Calculated properties

formula & system & method & shortest Mo–S distance between the molecule and an inhibitor (Mo in the molecule, S in the inhibitor) [Å] & Δz of the precursor's Mo from the undisturbed layer's top heavy atom, positive above it [Å] & Bader charge of the adsorbate [e] \\
\hline
bare (110) face of tungsten & MoCl5 adsorbed on a full inhibitor layer of 1,2-ethanedithiol (bound by ethanedithiol → C2H4* + 2 S* + H2; 2.0 per nm²), 1.48 nm² supercell & r2SCAN+rVV10 & 2.75 & 2.5 & -0.66 \\